Calculated properties

zincite (ZnO), substitutional potassium on the zinc site, net charge -1 e by r2SCAN => distance of the potassium atom from its nominal lattice position 0.11 Å